Computed values

## Sn3Ge4 (space group C2/m)
r²SCAN results
average DOS within approximately ±0.4 eV of the Fermi level: 0.048 states/eV per atom

## Co4PtNi (space group P6/mmm), neutral Co-on-Pt antisite, 36-atom cell
GGA-PBEsol results
average DOS within approximately ±0.4 eV of the Fermi level: 1.064 states/eV per atom
spin polarization around the Fermi energy: -68.53 %
cell spin magnetic moment: 50.07 μ_B
largest on-site spin moment: 1.807 μ_B

## Pt8In2P (space group Cmmm, no. 65), Pb_In center, on 1 of 6 sublattice sites
HSE12s results
average DOS within approximately ±0.4 eV of the Fermi level: 0.312 states/eV per atom

## Ag3In7Sn2 (space group P3m1, no. 156), In_Sn⁰ center (next to 3 Ag, 3 In and 6 Sn), cell size N_atoms = 36
r²SCAN results
average DOS within approximately ±0.4 eV of the Fermi level: 0.377 states/eV per atom

## Ca2PdCuP2 (space group P-6m2, no. 187)
GGA-PBEsol results
remark: doubtful
average DOS within approximately ±0.4 eV of the Fermi level: 0.270 states/eV per atom

## Ba2YbBiO6 (space group R-3, no. 148), H_i⁰ center, cell size N_atoms = 30
GGA-PBEsol results
average DOS within approximately ±0.4 eV of the Fermi level: 1.654 states/eV per atom

## Y2Pd4GaGe3 (space group C222, no. 21)
r²SCAN+rVV10 results
average DOS within approximately ±0.4 eV of the Fermi level: 0.464 states/eV per atom

## LaPd2GeSb (space group Cmme), Si substituting for Ge, 1 in 6
r²SCAN+SOC results
average DOS within approximately ±0.4 eV of the Fermi level: 0.409 states/eV per atom

## YRh2Sn (space group P4/mmm), Zn substituting for Sn, 1 in 8
GGA-PBEsol results
average DOS within approximately ±0.4 eV of the Fermi level: 0.494 states/eV per atom

## Cr23C6-type Fe23B6 (space group Fm-3m), O substituting for B, 1 in 6
DFT-LDA results
average DOS within approximately ±0.4 eV of the Fermi level: 1.236 states/eV per atom
spin polarization around the Fermi energy: 9.90 %
cell spin magnetic moment: 43.41 μ_B
largest on-site spin moment: 2.459 μ_B

## Cs2VBr6 (space group Fm-3m, no. 225), Te_Br center, on 1 of 24 sublattice sites
AM05 results
average DOS within approximately ±0.4 eV of the Fermi level: 0.495 states/eV per atom
spin polarization around the Fermi energy: 82.41 %
cell spin magnetic moment: 3.066 μ_B
largest on-site spin moment: 1.117 μ_B

## beta-Ti3Au
r²SCAN results
remark: doubtful: the average over energy may be far from the value at the Fermi level itself, and can even change the other way
average DOS within approximately ±0.4 eV of the Fermi level: 1.002 states/eV per atom

## Sr2Zn4In3Ge (space group C222, no. 21)
GGA-PBEsol results
average DOS within approximately ±0.4 eV of the Fermi level: 0.356 states/eV per atom

## ordered Hf0.25Ti0.75Ge (space group Pmmm, no. 47), v_Ti⁰ center (next to 8 Ge and 4 Ti), cell size N_atoms = 32
rSCAN results
average DOS within approximately ±0.4 eV of the Fermi level: 0.546 states/eV per atom

## Co7NiCu4 (space group P3m1, no. 156)
LDA (VWN) results
average DOS within approximately ±0.4 eV of the Fermi level: 0.905 states/eV per atom
spin polarization around the Fermi energy: -39.54 %
largest on-site spin moment: 1.644 μ_B

## ordered Sc1.5Al0.5N (space group P63/mmc, no. 194), v_N⁰ center, cell size N_atoms = 48
DFT-LDA results
average DOS within approximately ±0.4 eV of the Fermi level: 0.446 states/eV per atom